Simulation summary

Ge(Ga)–H(i) in GaN (total magnetization (μB): 1 for q = +1, 0 for q = 0, metastable minimum for q = +1) was studied in r²SCAN (remark: one charge is never the lowest (negative U); the pair isn't bound at some charges), where its mass-weighted atomic displacement between the relaxed +1 and 0 charge states equals 2.25 amu^½ Å and its peak atomic displacement for the +1/0 charge-state pair equals 0.26 Å. Within HSE, Sb on Si's site in β-Si3N4 (P63/m) (net spin 1 μB at charge -2 and 0 μB at charge -3) (remark: it has rearranged away from the named sites) is found to have a mass-weighted atomic displacement between the relaxed -2 and -3 charge states of 4.36 amu^½ Å and a peak atomic displacement for the -2/-3 charge-state pair of 0.74 Å.